monoclinic Y<sub>6</sub>Bi<sub>3</sub>SbSe<sub>2</sub> (space group C2/m) | r2SCAN+rVV10 | mean Bader charge on yttrium atoms: 1.71 e | mean Bader charge on bismuth atoms: -1.74 e | mean Bader charge on antimony atoms: -1.88 e | mean Bader charge on selenium atoms: -1.58 e
orthorhombic SbP<sub>2</sub>O<sub>7</sub> (space group Pna2<sub>1</sub>) | r2SCAN | Sb 5s PDOS per atom integrated over occupied states: 1.2 | DOS-weighted average of E − E<sub>VBM</sub> over occupied Sb 5s states: -7.03 eV | Sb 5p PDOS per atom integrated over occupied states: 1.2 | DOS-weighted average of E − E<sub>VBM</sub> over occupied Sb 5p states: -6.35 eV | P 3p PDOS per atom integrated over occupied states: 1.1 | DOS-weighted average of E − E<sub>VBM</sub> over occupied P 3p states: -6.38 eV
tetragonal Ti<sub>3</sub>Pt<sub>2</sub>Au (space group P4/mmm) | r2SCAN | ΔH<sub>f</sub>: -0.80 eV/atom
La3Au5Zn6 (space group Immm) | r2SCAN | La 5d PDOS per atom integrated over occupied states: 2.6 | DOS-weighted average of E − E<sub>F</sub> over occupied La 5d states: -2.52 eV | La 4f PDOS per atom integrated over occupied states: 0.2 | DOS-weighted average of E − E<sub>F</sub> over occupied La 4f states: -1.89 eV | Au 5d PDOS per atom integrated over occupied states: 9.7 | DOS-weighted average of E − E<sub>F</sub> over occupied Au 5d states: -4.92 eV